DFT results

tungsten (No. 229), ordered substitutional alloy with Zr occupying 1/16 of the W sites, W15Zr cell in Pm-3m, no net charge | r2SCAN meta-GGA (remark: good to about 1 Å³) | volume change per Zr atom (from the pure host): 4.0 Å³